DFT results

tetragonal La2NiZnC (P4/mmm)
functional: HSE06
DOS within ~0.4 eV of EF: 0.658 states/eV per atom

trigonal Sn4S3SeTe4 (P3m1)
functional: r2SCAN+rVV10
DOS within ~0.4 eV of EF: 0.251 states/eV per atom
arithmetic mean of the Voigt and Reuss shear moduli: 14.94 GPa
Young's modulus (Voigt–Reuss–Hill average): 38.62 GPa
single-crystal elastic constant C11: 81.48 GPa
single-crystal elastic constant C12: 38.99 GPa
single-crystal elastic constant C13: 14.20 GPa

monoclinic Y3LuGa4 (Cm)
functional: HSE06
DOS within ~0.4 eV of EF: 0.539 states/eV per atom
Γ-point frequency of the computational cell's topmost phonon branch: 208.8 cm⁻¹

W2IrCu (Fmmm)
functional: HISS
DOS within ~0.4 eV of EF: 0.636 states/eV per atom

tetragonal Ba2Sr2InGa3Al4 (I4mm), +1.5% shear deformation between [110] and [001]
functional: MS1
DOS within ~0.4 eV of EF: 0.299 states/eV per atom

Sc6Tl2InS3 (C2/m)
functional: PBEsol
DOS within ~0.4 eV of EF: 0.504 states/eV per atom
arithmetic mean of the Voigt and Reuss shear moduli: 44.89 GPa
Young's modulus (Voigt–Reuss–Hill average): 114.0 GPa
Poisson's ratio νH in the Hill approximation: 0.270
speed of sound (longitudinal, polycrystalline): 4.847 km s⁻¹
polycrystalline transverse sound velocity: 2.722 km s⁻¹

monoclinic Sr4MnPdO6 (C2/m)
functional: PBEsol
DOS within ~0.4 eV of EF: 0.149 states/eV per atom
spin polarization around the Fermi energy: -18.55 %
arithmetic mean of the Voigt and Reuss shear moduli: 61.88 GPa
Young's modulus (Voigt–Reuss–Hill average): 155.7 GPa
Γ-point frequency of the computational cell's topmost phonon branch: 624.2 cm⁻¹
largest local magnetic moment (spin contribution): 2.841 Bohr magnetons

WNb (P21/m)
functional: PBEsol
DOS within ~0.4 eV of EF: 0.698 states/eV per atom
Γ-point frequency of the computational cell's topmost phonon branch: 269.3 cm⁻¹

orthorhombic BaMg2Ge2 (Fmmm)
functional: LDA
DOS within ~0.4 eV of EF: 0.346 states/eV per atom

orthorhombic BaSrPt2Ni2 (Imm2)
functional: HSE06
DOS within ~0.4 eV of EF: 0.375 states/eV per atom
Γ-point frequency of the computational cell's topmost phonon branch: 178.8 cm⁻¹
E_mix (ref. SrPtNi and BaPtNi, both Imma): 14.46 meV per atom

orthorhombic TaPt3 (Fmmm)
functional: PBEsol
DOS within ~0.4 eV of EF: 0.441 states/eV per atom
Γ-point frequency of the computational cell's topmost phonon branch: 184.6 cm⁻¹

tetragonal Y3PtAg2 (P4/mmm)
functional: HISS
DOS within ~0.4 eV of EF: 0.539 states/eV per atom

rhombohedral Sc2C (R-3m)
functional: MS-B86bl
DOS within ~0.4 eV of EF: 0.595 states/eV per atom

monoclinic Zr2TiSnS6Se2 (Cm)
functional: LDA
DOS within ~0.4 eV of EF: 0.185 states/eV per atom

tetragonal Ni2PtFe (P4/mmm)
functional: PBEsol+SOC
DOS within ~0.4 eV of EF: 0.981 states/eV per atom
largest local magnetic moment (spin contribution): 2.996 Bohr magnetons
maximum magnitude of the site-projected orbital moment: 0.079 Bohr magnetons

tetragonal WSe2 (P42/mnm)
functional: AM05
DOS within ~0.4 eV of EF: 0.633 states/eV per atom

Ag4CuAu3Bi4 (I-42m)
functional: HSE06
DOS within ~0.4 eV of EF: 0.271 states/eV per atom

cubic Nb6IrPt (Pm-3)
functional: r2SCAN
DOS within ~0.4 eV of EF: 0.848 states/eV per atom
Γ-point frequency of the computational cell's topmost phonon branch: 277.4 cm⁻¹
E_mix (ref. Nb3Pt and Nb3Ir, both Pm-3n): -2.026 meV per atom

orthorhombic Pd2B (Pnnm)
functional: r2SCAN+SOC
DOS within ~0.4 eV of EF: 0.258 states/eV per atom

cubic CrIr3 (Pm-3m)
functional: WC
DOS within ~0.4 eV of EF: 0.771 states/eV per atom
spin polarization around the Fermi energy: 37.12 %
largest local magnetic moment (spin contribution): 1.626 Bohr magnetons

orthorhombic Ta2Nb3W (Cmmm)
functional: revTPSS
DOS within ~0.4 eV of EF: 1.201 states/eV per atom

Ta3AlB8 (P6/mmm)
functional: LDA
DOS within ~0.4 eV of EF: 0.230 states/eV per atom

rhombohedral Ta3WO6 (R3)
functional: r2SCAN+D3(BJ)-ATM
DOS within ~0.4 eV of EF: 0.520 states/eV per atom

rhombohedral Y2SeS (R3m)
functional: r2SCAN+rVV10
DOS within ~0.4 eV of EF: 0.224 states/eV per atom